Simulation summary

| Formula | Space group | Functional | Highest phonon frequency [cm-1] | Mean phonon frequency [cm-1] | Debye temperature of the mean phonon frequency [K] | Widest phonon gap [cm-1] | Zero point energy [meV/atom] | Isochoric specific heat at 298 K [J/(g K)] |
|---|---|---|---|---|---|---|---|---|
| CoPd2 | Immm | r²SCAN | 238 | 155 | 298 | 0 | 28.9 | 0.262 |